Q: What does scalar-relativistic r2SCAN give for a neutral Cs atom interacting with a second neutral Cs atom in vacuum (head-on impact, CM-frame energies, lowest electronic state obtained) (remark: not checked against measurements)?
A: The distance of closest approach at 1000 eV is 0.756 angstrom and the distance of closest approach at 3000 eV is 0.540 angstrom.

Q: What does optB88-vdW//rev-vdW-DF2 give for the reaction AlCl2* → AlCl* + Cl* on Al/Ni-terminated NiAl(110) (remark: this method puts whole depositions too far uphill)?
A: The surface reaction energy ΔE, each adsorbate in its own cell is 0.46 eV.

Task: estimate the r2SCAN+rVV10 result for the reaction GeCl4(g) → GeCl3* + Cl* (dissociative adsorption) at neighbouring atoms of two dimers in one row (bare Ge and bare Ge) on 2×1-reconstructed Si(001), otherwise H-terminated (2.36 nm² surface cell) (remark: this method missed its lab check on barriers; a lower path may exist).
Answer: activation barrier from the adsorbed state 0.18 eV, apparent activation energy (TS relative to the separated reactants) -0.19 eV, reverse barrier 2.48 eV and effective energy barrier (largest climb from any state to any later state on the path) 0.18 eV

Q: What does transition-state theory on HSE06-D3(BJ)//r2SCAN+rVV10 give for the reaction O-H* + O-SiH2I* → (O)2SiH2* + HI (later ligand exchange; following O-H* + SiH2I2 → O-SiH2I* + HI; the grafted Si is bonded to one O of the surface) on amorphous SiO2 with 4.1 OH per nm² (1.45 nm² cell) (remark: r2SCAN+rVV10 missed its lab check on barriers; one patch of a glass that a learned potential made)?
A: The log10 of the rate constant in s⁻¹ at 100 °C is 1.4, the log10 of the rate constant in s⁻¹ at 200 °C is 3.4, the log10 of the rate constant in s⁻¹ at 300 °C is 4.7 and the log10 of the rate constant in s⁻¹ at 400 °C is 5.6.